{"formula": "amorphous In-Ga-Zn oxide (In:Ga:Zn = 3:2:1)", "case": "Ga atom (bonded to 4 O; 3.97 Å from the defect) at interstitial H (charge +1; as a hydroxyl; nearest metals Ga at 2.4 Å, Zn at 2.5 Å, Ga at 3.1 Å, In at 3.2 Å and Zn at 3.7 Å)", "xc": "HSE06 on r2SCAN geometries", "remark": "such values missed their lab check; a learned potential made the glass", "⁷¹Ga quadrupolar coupling constant C_Q [MHz]": -13.3}
{"formula": "solid Hf(C13H14)(OMe)(Me) (C13H14 has SMILES CC(C)(c1ccc[cH-]1)c1ccc[cH-]1)", "case": "molecular crystal, space group P21/c, 4 formula units per primitive cell, hypothetical packing copied from the Zr analogue", "xc": "PBE0-D4//rev-vdW-DF2", "remark": "the same calculation in rev-vdW-DF2 missed its lab check on differences between like compounds; melting and decomposition are ignored; this method overstates metal-organics' vapor pressures, on average over tenfold", "common logarithm of the equilibrium vapor pressure in Pa at 25 °C": 1.1, "common logarithm of the equilibrium vapor pressure in Pa at 75 °C": 3.3, "common logarithm of the equilibrium vapor pressure in Pa at 125 °C": 5.0, "common logarithm of the equilibrium vapor pressure in Pa at 175 °C": 6.3, "sublimation temperature T_sub at a vapour pressure of 1 mmHg [K]": 320}
{"formula": "clean (100) surface of TiN", "case": "MoO2Cl2 adsorbed on a full inhibitor layer of benzenethiol (bound by PhSH → C6H5S* + ½ H2; 2.8 per nm²), less one molecule per cell,, 1.78 nm² cell", "xc": "rev-vdW-DF2//r2SCAN+rVV10", "remark": "not checked against measurements; its electronic state is in doubt", "ΔE_ads for the molecularly adsorbed state (negative = stable) [eV]": -3.54}
{"formula": "elementary step *HCO → *CH + *O on the Ni/Si-terminated (010) facet of NiSi in the cell setting with b < a < c", "xc": "harmonic transition-state theory on r2SCAN+rVV10//rev-vdW-DF2", "remark": "the same calculation in rev-vdW-DF2 missed its lab check on barriers", "log10(k_f/s⁻¹) at 200 °C": 1.9, "log10(k_f/s⁻¹) at 300 °C": 3.9, "log10(k_f/s⁻¹) at 400 °C": 5.3, "300 °C reverse rate constant per site at unit coverages, log10(k/s⁻¹)": -6.9}
{"formula": "single gas-phase pair of neutral Pd and Hf atoms", "case": "lowest electronic state found, relative to the separate atoms", "xc": "scalar-relativistic PBE0", "remark": "not checked against measurements; lacks spin-orbit coupling, which matters here", "interaction energy at a separation of 1.8 Å [eV]": 1.091, "interaction energy at a separation of 2 Å [eV]": -1.888, "interaction energy at a separation of 2.2 Å [eV]": -2.751}
{"formula": "single Sc atom on freestanding GaS monolayer with one S vacancy in the top S layer", "case": "at the transition state for passing through", "xc": "r2SCAN+rVV10", "sheet deformation energy [eV]": 4.38}
{"formula": "gaseous Ge(NEt2)4", "xc": "PBE0-D3(BJ)", "Ge-L bond length (L bound through N) [Å]": 1.830, "IAO partial charge of the central Ge atom [e]": 1.30, "QTAIM charge on the central Ge [e]": 2.22}
{"formula": "the gas-phase dissociative ionization e⁻ + CHF2Cl → CF2Cl + H⁺ + 2 e⁻", "xc": "ωB97M-V//ωB97X-D3(BJ)", "thermochemical threshold at 0 K [eV]": 17.77}
{"formula": "cubic Co", "sg": "Fm3̄m", "case": "freestanding 0.52-nm-thick (100)-oriented thin film, 3 atomic layers, 300 K, current along [011]", "xc": "DFT (PBEsol)", "remark": "not checked against measurements", "Sharvin conductance per unit width with E_F shifted by -0.2 eV [G₀/nm]": 10.9, "Sharvin conductance per unit width with E_F shifted by -0.1 eV [G₀/nm]": 11.8, "Sharvin conductance per unit width with E_F shifted by +0.1 eV [G₀/nm]": 13.7, "Sharvin conductance per unit width with E_F shifted by +0.2 eV [G₀/nm]": 13.5}
{"formula": "SiCl4 adsorbed on hydroxylated β-Ga2O3(010), with 5.8 terminal OH and 5.8 bridging OH per nm²", "case": "coverage 0.73 per nm², reacted: split into SiCl3 (on O) and Cl (on Ga), 1 Si-Cl bond opened", "xc": "r2SCAN+rVV10", "remark": "not checked against measurements; other products may be lower", "adsorption energy of the reacted state relative to the gas-phase molecule (negative if exothermic) [eV]": -2.00}
{"formula": "Si3N4", "case": "recoiling Si atom, β-Si3N4 structure, bonded to 4 N, 182-atom cell at 0 K, kicked about 3° off [-1010], 55° from pointing at a bonded neighbour, on a line that passes 0.9 Å from the N atom 3.2 Å ahead, one trajectory after a recoil of 74 eV", "xc": "r2SCAN molecular dynamics", "displacement of the primary knock-on atom from its lattice site at 3.5 fs [Å]": 0.77, "displacement of the primary knock-on atom from its lattice site at 5.05 fs [Å]": 1.10, "displacement of the primary knock-on atom from its lattice site at 7.2 fs [Å]": 1.53, "displacement of the primary knock-on atom from its lattice site at 11.25 fs [Å]": 2.25, "displacement of the primary knock-on atom from its lattice site at 16.58 fs [Å]": 2.87, "displacement of the primary knock-on atom from its lattice site at 24.35 fs [Å]": 3.65}
{"formula": "Al", "sg": "Fm-3m", "case": "free-standing 1.28 nm diameter [110] nanowire, 23 atoms per repeat", "xc": "r2SCAN meta-GGA", "Fermi-level DOS per atom [states/(eV atom)]": 0.482}
{"formula": "Ta₂O₅ in non-crystalline form", "case": "reaction Ta-O + H2O → Ta-OH + H-O of one molecule with one Ta-O bond, at one 1.92 Å bond picked for a low product, with the attacked Ta bonded to 6 O, and the leaving O to 2 Ta at an angle of 143° to the bond", "xc": "r2SCAN+rVV10", "remark": "a learned potential made the glass; other bonds change too", "zero-point energy correction to the pre-reaction complex energy (relative to the free gas and the empty glass) [eV]": 0.13}
{"formula": "GaP", "case": "Ge-on-P substitution (GeP)", "xc": "r2SCAN with HSE06 band edges", "remark": "a further charge may be stable; this method missed its lab check", "maximum stable charge state [e]": 0.00, "lowest stable charge state [e]": -1}
{"formula": "t-Hf₀.₅Zr₀.₅O₂:Y (P42/nmc) with 6.25% Y on the cation sublattice and 1.56% charge-compensating V_O on the O sublattice", "case": "clamped to the polar phase's (001) plane at -1% biaxial strain, in its own lowest orientation, one quasi-random Hf15Zr15Y2O63 cell", "xc": "r2SCAN+rVV10", "mean Bader net atomic charge on yttrium [e]": 2.26, "mean Bader net atomic charge on hafnium [e]": 2.73, "mean Bader net atomic charge on zirconium [e]": 2.70, "mean Bader net atomic charge on oxygen [e]": -1.36}
{"formula": "reaction MoBr(CO)(g) → MoBr(g) + CO(g)", "xc": "CCSD(T)//ωB97X-D3(BJ)", "remark": "not checked against measurements", "bond dissociation energy (BDE) at 0 K [eV]": 1.38}
{"formula": "amorphous In-Ga-Zn-O (In:Ga:Zn = 4:1:1)", "case": "In atom (bonded to 5 O; 3.06 Å from the defect) at an O vacancy holding two H (charge +2; as one H on metal and a hydroxyl; the missing O was bonded to 3 In and 1 Ga; nearest metals In at 2.2 Å, In at 2.2 Å, In at 2.3 Å, Ga at 2.4 Å and In at 3.1 Å)", "xc": "r2SCAN meta-GGA", "remark": "not checked against measurements; a learned potential made the glass; without the cell's charged background, about 0.2 eV higher per unit of positive charge; with the core hole its sign may differ", "In 1s BE shift (initial state only) vs. mean In BE of the defect-free film [eV]": 0.04, "initial-state indium 1s core-electron binding energy minus that of the same atom without the defect [eV]": -0.06}
{"formula": "clean W(110)", "case": "(cyclopentadienyl)tris(dimethylamido)hafnium adsorbed on a full inhibitor layer of benzenethiol (bound by PhSH → C6H5* + S* + ½ H2; 2.0 per nm²), less one molecule per cell,, 1.48 nm² cell", "xc": "r2SCAN+rVV10", "closest C···W contact, C of the molecule to W of the surface [Å]": 2.11, "Δz of the precursor's Hf from the undisturbed layer's top heavy atom, positive above it [Å]": 1.9, "q_Bader of the adsorbed molecule [e]": -1.11}
{"formula": "hydroxylated monoclinic ZrO2(-111), with 4.5 bridging OH per nm²", "case": "tetrakis(dimethylamido)hafnium adsorbed on a full inhibitor layer of bis(dimethylamino)dimethylsilane (bound by SiMe2(NMe2)2 + H* → SiC4H12N* + C2H7N; 2.3 per nm²), less one molecule per cell,, 1.33 nm² cell", "xc": "transition-state theory on optB88-vdW//r2SCAN+rVV10", "remark": "not checked against measurements; with estimated vibrations", "Arrhenius E_des for intact molecular desorption at 250 °C [eV]": 1.87, "log10 of the molecular desorption rate constant in s⁻¹ at 150 °C": 2.9, "log10 of the molecular desorption rate constant in s⁻¹ at 250 °C": 7.1, "log10 of the molecular desorption rate constant in s⁻¹ at 350 °C": 10.0}
{"formula": "clean Cu(111)", "case": "HfCl4 adsorbed on a full inhibitor layer of diethyl sulfide (bound by Et2S → C4H9S* + ½ H2; 2.7 per nm²), 1.48 nm² cell, gas at 10 Pa", "xc": "transition-state theory on optB88-vdW//r2SCAN+rVV10", "remark": "not checked against measurements; the inhibitors move aside, over an unknown barrier; with estimated vibrations", "log10(equilibrium coverage) of the molecularly adsorbed species at 250 °C, as a fraction of sites and with reactions neglected": -5.2}
{"formula": "dissociation step *Ir(CO)₂ → *Ir(CO) + *CO on the (211) facet of Ir", "xc": "RPBE//rev-vdW-DF2", "activation barrier relative to the adsorbed reactant [eV]": 0.05}
{"formula": "hydroxylated monoclinic HfO2(-111), with 2.3 terminal OH, 2.3 bridging OH and 2.3 H2O per nm²", "case": "surface Hf atom (bonded to 6 O, and to O of the adsorbate; 1.9 Å below the adsorbate-free surface's top heavy atom) beside reacted HCOOH (split into CHO2 (on Hf) and H (on O)), coverage 0.76 per nm²", "xc": "PBEsol ΔSCF on r2SCAN+rVV10 geometries", "remark": "its lab check passed, but had no case like this; its calibration, in a metal, may not carry over; other products may be lower; less sure for a transition metal in a compound", "Hf 4f7/2 core-level binding energy (CLBE, from the surface's pre-adsorption vacuum level, aligned to one measured peak) [eV]": 20.73}
{"formula": "cubic In₂O₃", "case": "Hf-on-In substitution (HfIn), C2-symmetric In site, charge +1, no free-carrier scattering, 1e20 defects/cm³", "xc": "r2SCAN + T-matrix and Boltzmann transport", "remark": "this method missed its lab check on dopants that give free carriers; the defect's scattering is probably a little low", "mean phonon scattering rate at 0.5 THz due solely to defect-induced IFC changes [ns⁻¹]": 0.0019, "mean phonon scattering rate at 1 THz due solely to defect-induced IFC changes [ns⁻¹]": 0.041, "mean phonon scattering rate at 1.5 THz due solely to defect-induced IFC changes [ns⁻¹]": 0.26, "mean phonon scattering rate at 2 THz due solely to defect-induced IFC changes [ns⁻¹]": 1.1, "mean phonon scattering rate at 3 THz due solely to defect-induced IFC changes [ns⁻¹]": 9.1, "mean phonon scattering rate at 4 THz due solely to defect-induced IFC changes [ns⁻¹]": 14}
{"formula": "Ru(CH3C(O)CHC(CH2)O)(acac)(CO)2 adsorbed on Ru(10-11)", "case": "acac: acetylacetonate", "xc": "RPBE//rev-vdW-DF2", "remark": "the same calculation in rev-vdW-DF2 missed its lab check", "E_f (vs. Ru(s), CH₄(g), H₂O(g), H₂(g)) [eV]": 15.34}
{"formula": "AlN(0001), with three F for every four top Al atoms", "case": "surface Al atom (bonded to 3 N and F; 1.8 Å below the adsorbate-free surface's top heavy atom; Al-N 1.86 to 1.92 Å, Al-F 1.92 Å; one of 2 alike) beside reacted HCl (split into Cl (on Al) and H (on F)), coverage 1.00 per nm²", "xc": "PBEsol ΔSCF on r2SCAN+rVV10 geometries", "remark": "its lab check passed, but had no case like this; the slab has an unscreened polarization field; the slab's own field lowers the top's lines by roughly 0.55 eV against the substrate's; other products may be lower", "XPS chemical shift of Al 2p3/2 from the substrate component [eV]": 0.86}
{"formula": "reaction MoCp2* → Mo(Cp)* + (Cp)* on Si-terminated tetragonal MoSi2(112)", "xc": "harmonic transition-state theory on RPBE//rev-vdW-DF2", "remark": "the saddle is mainly another motion than the bond's breaking", "log10(k_f/s⁻¹) at 200 °C": 10.8, "log10(k_f/s⁻¹) at 300 °C": 11.2, "log10(k_f/s⁻¹) at 400 °C": 11.5}
{"formula": "gaseous MoOF3⁺", "case": "singlet, cation of: trifluorooxomolybdenum", "xc": "ωB97X-D3(BJ)", "Mo-O internuclear distance [Å]": 1.613, "center-to-ligand Mo-F separation [Å]": 1.771, "angle F-Mo-F [deg]": 112, "bond angle ∠(F–Mo–O) [deg]": 107}
{"formula": "dissociative electron attachment to gas-phase Au(PH₃) giving Au⁻ + PH₃", "xc": "r2SCAN-D4//ωB97X-D3(BJ)", "remark": "not checked against measurements", "thermochemical threshold at 0 K [eV]": -1.09}
{"formula": "SiF₄ on a clean germanium (100) surface, p(2×2) reconstruction with asymmetric (buckled) dimers", "case": "coverage 0.78 per nm², intact", "xc": "HSE06-D3//r2SCAN+rVV10", "remark": "the same calculation in r2SCAN+rVV10 missed its lab check", "E_ads (negative for stable adsorption) [eV]": -0.36}
{"formula": "amorphous Zr2Al2O7", "case": "reaction Al-O + H2O → Al-OH + H-O of one molecule with one Al-O bond, at one 1.81 Å bond picked for a low transition state, with the attacked Al bonded to 5 O, and the leaving O to 1 Al and 2 Zr at angles of 101° and 125° to the bond", "xc": "transition-state theory on r2SCAN+rVV10", "remark": "not checked against measurements; a learned potential made the glass; other bonds change too; the attacked bond doesn't fully break; no tunnelling or back reaction", "log₁₀(k_0/s⁻¹) at 25 °C, with the zero-point term absorbed into the prefactor k_0": 14.9, "log₁₀(k_0/s⁻¹) at 400 °C, with the zero-point term absorbed into the prefactor k_0": 14.0, "log₁₀(k_0/s⁻¹) at 900 °C, with the zero-point term absorbed into the prefactor k_0": 13.7}
{"formula": "the gas-phase reaction Al(iPr-amd)(CH3)2 → Al(iPr-amd) + C2H6", "case": "iPr-amd: N,N'-diisopropylacetamidinate", "xc": "RPBE//PBE0-D3(BJ)", "remark": "not checked against measurements", "enthalpy of reaction at 298 K [kJ/mol]": 155.2}
{"formula": "B in place of one Si atom in the top plane of the Si-terminated PtSi(011) surface", "case": "axes b < a < c", "xc": "rev-vdW-DF2", "h_B above the clean-surface top atomic plane [Å]": -0.76, "off-site displacement of B [Å]": 0.76, "B–Pt NN distance [Å]": 2.21, "B–Si NN distance [Å]": 2.40, "B Bader charge [e]": 0.23, "largest shift in a host atom's position [Å]": 0.12}